First-principles data

With HSE06, we obtain for a Ge vacancy near the relaxed Si0.25Ge0.75(001)/SiO2 interface (at a depth of 9.0 Å in the Si0.25Ge0.75 from interface 2, with 3 Ge + 1 Si as nearest neighbors) (remark: one site in one model; one charge is only metastable; not converged with the cell's size; this method missed its lab check) an energy of the -2/-3 transition level relative to the valence-band edge of Si0.25Ge0.75 of 0.87 eV, a depth of the (-2/-3) level below the Si0.25Ge0.75 conduction band minimum of -0.04 eV, a defect level (-2/-3) above EV of a-SiO2 of 5.23 eV, a (-2/-3) charge transition level below the CBM of amorphous SiO2 of 2.24 eV, an energy of the -3/-4 transition level relative to the valence-band edge of Si0.25Ge0.75 of 1.20 eV and a depth of the (-3/-4) level below the Si0.25Ge0.75 conduction band minimum of -0.36 eV.